Computed values

formula, functional, remark, result
amorphous silicon strontium oxide (Sr/(Si+Sr) = 0.26), r2SCAN with HSE06's shift, a learned potential made the glass, calculated optical band gap (Tauc) 6.480 eV; refractive index at a wavelength of 633 nm 1.561
amorphous silicon phosphorus oxide (P/(Si+P) = 0.14), r2SCAN+rVV10, a learned potential made the glass; the cells have voids, mass per unit volume 2.21 g/cm^3
"a-SiMgON (24.2 at.% Si, 16.8 at.% Mg, 46.6 at.% O and 12.4 at.% N)", r2SCAN+rVV10, a learned potential made the glass, density (d) 2.818 g/cm^3; modulus of elasticity in tension 119.829 GPa; average number of nearest neighbors per cation 4.335; average nearest-neighbor bond length 1.846 angstrom; per-atom formation energy -2.564 eV/atom
amorphous In70Ge30 oxide, r2SCAN+rVV10, a learned potential made the glass; this method failed its lab check; its conductivities tend to be low, κAF at 100 K 0.407 W/mK; κAF at 150 K 0.530 W/mK; κAF at 200 K 0.614 W/mK; κAF at 250 K 0.671 W/mK; κAF at 400 K 0.761 W/mK; κAF at 500 K 0.788 W/mK